DFT results

Formula	Space group	Case	Method	Remark	Result
NiScNO	Pmmm	Vac(N)^0 defect, 32-atom simulation cell	r2SCAN	-	density of states within about 0.4 eV of the Fermi energy 0.251 states/eV per atom; cell spin magnetic moment 0.001 μB; largest single-site spin moment (m_max) 1.518 μB
GaNiZr4	P4/mcc	-	HSE12s	-	density of states within about 0.4 eV of the Fermi energy 0.933 states/eV per atom
VBr2I	Cmcm	-	rVV10	-	density of states within about 0.4 eV of the Fermi energy 0.618 states/eV per atom; electron spin polarization in an energy window around E_F 92.31 %; largest single-site spin moment (m_max) 1.897 μB
VAg2BaSe2S2	C2	-	PBEsol	-	density of states within about 0.4 eV of the Fermi energy 0.337 states/eV per atom; electron spin polarization in an energy window around E_F 88.60 %; largest single-site spin moment (m_max) 1.010 μB; ΔE_mix vs. I222 BaAg2VS4 and I222 BaAg2VSe4 4.444 meV per atom
ZnPdHf2Ge2	Pmc21	Al(Zn) defect, 1-in-4 replacement	HSE06	-	density of states within about 0.4 eV of the Fermi energy 0.410 states/eV per atom
AlGa5Mn6	Cmmm	-	PBEsol	-	density of states within about 0.4 eV of the Fermi energy 0.537 states/eV per atom; electron spin polarization in an energy window around E_F -31.07 %; modulus of rigidity (Hill average) 79.11 GPa; Young's modulus (Voigt–Reuss–Hill average) 202.1 GPa; largest single-site spin moment (m_max) 2.446 μB; ν (Hill average) 0.278
Ag7Pd2Ba3	R-3m	-	AM05	-	density of states within about 0.4 eV of the Fermi energy 0.447 states/eV per atom
TiSbSe4	-	neutral Se vacancy (next to 2 Sb and 1 Ti) in a sheet, 36-atom cell	r2SCAN	-	density of states within about 0.4 eV of the Fermi energy 0.226 states/eV per atom
PdMoTa2	P4/mmm	substitutional vanadium impurity at the Mo site, 1-in-8 replacement	r2SCAN	-	density of states within about 0.4 eV of the Fermi energy 0.792 states/eV per atom
Bi4Se2S	R-3m	neutral B interstitial, 28-atom cell	rVV10	-	density of states within about 0.4 eV of the Fermi energy 0.311 states/eV per atom
IrTi2Ge2	C2/m	Zn(Ge) defect (4-fold site), 1-in-12 replacement	r2SCAN+D3(BJ)-ATM	-	density of states within about 0.4 eV of the Fermi energy 0.583 states/eV per atom
CrAl5	C2/c	Mo substituting for Cr, 1 in 6	MS-B86bl	-	density of states within about 0.4 eV of the Fermi energy 0.348 states/eV per atom
Y3AuZn2	P-3m1	Ag substituting for Au, 1 in 6	r2SCAN	-	density of states within about 0.4 eV of the Fermi energy 0.675 states/eV per atom
VHf2N3	P-3m1	Ti(V) defect, 1-in-4 replacement	r2SCAN	doubtful	density of states within about 0.4 eV of the Fermi energy 0.431 states/eV per atom
AlV3Zr2	R-3m	Zn(Al) defect, 1-in-4 replacement	HSE06	doubtful: the cell isn't fully relaxed	density of states within about 0.4 eV of the Fermi energy 1.072 states/eV per atom
Pd6Sr2BSi	C2/m	H(i)^0 defect, 30-atom simulation cell	r2SCAN	-	density of states within about 0.4 eV of the Fermi energy 0.374 states/eV per atom
L12 Cu3Au	Pm-3m	Sb(Cu) defect, 1-in-24 replacement	PBEsol	-	density of states within about 0.4 eV of the Fermi energy 0.291 states/eV per atom
Ta4TiC5	R-3m	Si substituting for C (site 2 of 3), 1 in 20	HSE12s	-	density of states within about 0.4 eV of the Fermi energy 0.254 states/eV per atom
Mo2NbN3	P6322	-	HSE06	-	density of states within about 0.4 eV of the Fermi energy 0.368 states/eV per atom
Pt3Ba2	C2/c	Vac(Pt)^0 defect (site 2 of 2), 30-atom simulation cell	BEEF-vdW	-	density of states within about 0.4 eV of the Fermi energy 0.389 states/eV per atom
Pd2AuZn3	P4/mmm	Ag substituting for Pd, 25% Ag	AM05	-	density of states within about 0.4 eV of the Fermi energy 0.311 states/eV per atom
Al3Ga2PtSc3	P-62m	Mn(Sc) defect, 1-in-9 replacement	r2SCAN	-	density of states within about 0.4 eV of the Fermi energy 0.263 states/eV per atom; electron spin polarization in an energy window around E_F 8.57 %; cell spin magnetic moment 4.518 μB; largest single-site spin moment (m_max) 4.251 μB
Y2Cu6Al	P-3m1	Sc substituting for Y, 1 in 6	PBEsol	-	density of states within about 0.4 eV of the Fermi energy 0.513 states/eV per atom
NbW2TiSe8	P-6m2	Ta(W) defect, 1-in-8 replacement	rVV10	-	density of states within about 0.4 eV of the Fermi energy 0.472 states/eV per atom